crystal  case  functional  remark  segregation energy relative to an interstitial site in bulk Ru (negative = favorable segregation) [eV]
C at the (10-12)[1-210] symmetric tilt grain boundary in hcp Ru  substituting on the most compressed Ru site, one solute atom per 0.69 nm²  r2SCAN  this method missed its lab check  0.65